DFT results

InVHf2 in P4/mmm, Ti_V, 1 of 8 replaced; r2SCAN meta-GGA; density of states within about 0.4 eV of the Fermi level 1.057 states/eV per atom
Hf3InN in Cmcm, Sn substituting for In, 1 in 6; DFT (PBEsol); density of states within about 0.4 eV of the Fermi level 0.487 states/eV per atom
NiMg5O6 in C2/m, neutral Vac_Mg (site 1 of 3), 36-atom cell, μi = μi(pure element); DFT (PBEsol) (remark: doubtful: the cell isn't fully relaxed); defect formation energy 5.37 eV
SiN2 in Pa-3, Co_Si, 1 of 16 replaced; HSE06 hybrid DFT; calculated widest gap near the Fermi level 2.695 eV; calculated gap between filled and empty levels 2.004 eV; net spin moment of the cell 1 μB; largest spin moment on one atom 1.015 μB
Al3Zn in P4/mmm, (110)-oriented surface, thickness t = 8.0 Å; DFT (PBEsol); density of states within about 0.2 eV of the Fermi level 0.446 states/eV per atom
ordered MgGeSe1.5Te1.5 in Cm; r2SCAN meta-GGA; mean distance from Se to its 3 nearest neighbours 2.658 Å
V3C in Pnma, (010) surface, 9.8 Å film; SevenNet-l3i5 (machine-learned potential); surface energy 3.11 J/m²
VNb4C2N3 in P3m1, Co_V, 1 of 4 replaced; r2SCAN meta-GGA (remark: doubtful); net spin moment of the cell 1.05 μB